formula & space group & system & functional & remark & result \\
\hline
Si & - & $\mathrm{Bi_{Si}}$, net spin 0 μB at charge +1 and 1 μB at charge 0 & DD-r2SCAN & depends on the cell's size; such values missed their lab check & relaxation energy (charge +1, from the geometry of charge 0) 0.02 eV; Huang Rhys factor (charge +1, from the geometry of charge 0) 0.38; effective phonon energy (charge +1, along the +1/0 configuration coordinate) 40 meV; relaxation energy (charge 0, from the geometry of charge +1) 0.01 eV; Huang Rhys factor (charge 0, from the geometry of charge +1) 0.36; effective phonon energy (charge 0, along the +1/0 configuration coordinate) 38 meV \\
Pt & - & C interstitial migration, path: the lowest for long-range travel & DFT-PBEsol & this method missed its lab check & migration volume (positive if pressure raises the barrier) 0.1 Å³; slope of the migration barrier with tensile biaxial strain in the (111) plane (minimum over orientations) -165 meV/%; slope of the migration barrier with tensile biaxial strain in the (111) plane (maximum over orientations) 54 meV/%; slope of the migration barrier with tensile strain under uniaxial stress along [100] 0 meV/% \\
gaseous ZnH(NEt2) & - & name: (diethylamido)hydridozinc & ωB97X-D3(BJ) & - & Hirshfeld charge on the Zn atom 0.40 e; Hirshfeld charge on the lone H on the central Zn -0.17 e; Hirshfeld charge on the diethylamido ligand -0.23 e \\
decomposition of chemisorbed or physisorbed CH$_{4}$ to surface-bound CH$_{3}$ and H on Co/Si-terminated CoSi(100) & - & - & harmonic transition-state theory on RPBE//rev-vdW-DF2 & - & log10 of the backward rate constant in s⁻¹ (300 °C, per site at unit coverages) 9.3; log10 of the reaction probability per collision from the gas (300 °C) -9.9 \\
Mg-doped polar orthorhombic ZrO$_{2}$ (Pca2₁) with Mg on 3.12% of cation sites and charge-compensating vacancies on 1.56% of O sites & - & (111) film at -2% biaxial strain, one quasi-random Zr31MgO63 cell, uniform polarization reversal with the polar and spacer layers swapping roles & HSE06 on r2SCAN+rVV10 geometries & not checked against measurements & switching barrier 33.7 meV per formula unit \\
amorphous indium gallium zinc oxide with an atomic ratio of In:Ga:Zn = 3:1:2 & - & In atom (bonded to 6 O at 2.10 to 2.39 Å), defect-free, quenched sample 6 & HSE06 on r2SCAN geometries & such values missed their lab check, which had only other elements; a learned potential made the glass & quadrupole coupling C_Q of ¹¹⁵In 218 MHz \\
cubic titanium monocarbide (TiC) & Fm-3m, no. 225 & Mn incorporated on the C sublattice & PBEsol on r2SCAN geometries & - & magnetic moment of Mn 1.08 μB \\
missing oxygen atom in amorphous In-Ga-Zn oxide with In, Ga and Zn in the atomic ratio 2:1:2 & - & mean over O sites bonded to 2 In + 1 Ga & DFT (r2SCAN) & a learned potential made the glass; not checked against measurements & energy relative to the average O site (charge +2) 0.02 eV \\